| Compound | Space group | System | Functional | Result |
|---|---|---|---|---|
| Mn2SSe | C2/m | - | LDA | largest local magnetic moment (spin contribution) 4.146 μ_B |
| O6 Pb2 Sn1 Zr1 | P4mm | - | LDA | direction-averaged hole mass m_h (harmonic mean) 0.669 m0 |
| C1 Si2 | C2/m | - | PBE | minimum first-shell distance around Si 1.935 angstrom; longest Si–X distance (X = first-shell neighbor) 1.955 angstrom |
| Bi2 Ge1 Se2 Te2 | - | sheet, in-plane uniaxial ε = -2%, ⊥ shortest lattice translation | PBE | mean nearest-neighbor separation 2.935 angstrom; out-of-plane distance between the outermost atoms 10.94 angstrom; minimum first-shell distance around Se 2.885 angstrom; longest Se–X distance (X = first-shell neighbor) 3.283 angstrom; in-plane transverse strain 0.350 % |